{"formula": "antifluorite Rb2Se", "sg": "Fm-3m", "case": "(111) surface, 9.2 Å film", "xc": "HSE06@PBE", "valence band maximum below the vacuum level [eV]": 3.71}
{"formula": "Al4As3Sb", "sg": "Cm", "case": "(010) face, 8.3 Å thick film", "xc": "PBE", "valence band maximum below the vacuum level [eV]": 5.21}
{"formula": "InBiSe2Te", "sg": "R3m", "case": "nanosheet, 2-layer stack", "xc": "PBEsol", "remark": "doubtful", "valence band maximum below the vacuum level [eV]": 5.46}
{"formula": "GeSiO4", "sg": "Cmmm", "case": "(010) face, 12.3 Å thick film", "xc": "r2SCAN", "valence band maximum below the vacuum level [eV]": 8.15}
{"formula": "HfZrS4", "sg": "I-4m2", "case": "(100) surface, 5.1 Å film", "xc": "PBEsol", "valence band maximum below the vacuum level [eV]": 6.26}
{"formula": "t-hafnium(IV) oxide", "case": "(100) face, 10.8 Å thick film", "xc": "PBE", "valence band maximum below the vacuum level [eV]": 5.86}
{"formula": "TiSSe", "case": "Fe replacing Ti in a sheet, doped with 14.3% iron", "xc": "LDA", "remark": "doubtful", "valence band maximum below the vacuum level [eV]": 6.34}
{"formula": "copper indium phosphorus selenide", "sg": "P-31c", "case": "nanosheet, number of layers: 1", "xc": "PBE+D3", "valence band maximum below the vacuum level [eV]": 5.00}
{"formula": "beta-trisilicon tetranitride", "sg": "P63/m", "case": "(0001) face, 4.4 Å thick film", "xc": "revPBE+D3(BJ)", "valence band maximum below the vacuum level [eV]": 5.72}
{"formula": "Al3In2P4As", "sg": "R3m", "case": "(11-20) face, 4.0 Å thick film", "xc": "LDA", "valence band maximum below the vacuum level [eV]": 5.73}
{"formula": "3R-CuLaO2", "case": "(11-20) face, 5.7 Å thick film", "xc": "PBEsol", "valence band maximum below the vacuum level [eV]": 3.31}
{"formula": "SnGeSiN4", "case": "(100) slab, film thickness ~14 Å, plane indexed on the ordered lattice", "xc": "PBEsol", "valence band maximum below the vacuum level [eV]": 5.00}